r2SCAN+rVV10 predicts that the band of the antisymmetric N-H stretch of weakly hydrogen-bonded NH2 bonded to Si (3 modes per cell) at the reacting site before the step N-H* + Ru(EtCp)(dmpd) → N-Ru(EtCp)* + Hdmpd (dmpd = 2,4-dimethylpentadienyl) on β-Si3N4(0001) with 6.0 NH2 and 6.0 NH per nm² (1.5 nm² cell) has an average length of the stretching bonds of 1.011 Å, a Cartesian force constant of the bonded pair projected onto the bond axis of 41.8 eV/Å² and a hydrogen-bonded H···N separation of 2.24 Å. r2SCAN+rVV10 predicts that the band of the Si-O stretch of OH bonded to Si (mixed with the bend of OH bonded to Si; motion of the slab's own bonds; 8 modes per cell) at the reacting site before the step O-H* + HfBr4 → O-HfBr3* + HBr on α-cristobalite SiO2(101) with 4.9 single silanols per nm² (1.6 nm² cell) has an average length of the stretching bonds of 1.630 Å, a Cartesian force constant of the bonded pair projected onto the bond axis of 26.3 eV/Å² and a fraction of the band's vibrational character from the assigned motion of 52 %. r2SCAN+rVV10 gives the band of the antisymmetric C-H stretch of CH3 bonded to C (2 modes per cell) at the reacting site after the step Ru(EtCp)2 → C14H17Ru* + H* (Ru(EtCp)2 dissociates at a C-H bond of an ethyl's CH3) on Ir(111), with a quarter layer of O in fcc hollows (2×2) (1.0 nm² cell) (remark: the product may have lower forms) an average length of the stretching bonds of 1.094 Å and a Cartesian force constant of the bonded pair projected onto the bond axis of 29.8 eV/Å². GGA-PBEsol predicts that the band of the Si-H stretch of SiH2 bonded to Cl and Ge (2 modes per cell) at the reacting site after the step SiH3Cl(g) → SiH2Cl* + H* (at the two atoms of one dimer (bare Si and bare Ge)) on clean Si(001)-2×1 (2.4 nm² cell) (remark: the product may have lower forms) has an average length of the stretching bonds of 1.496 Å.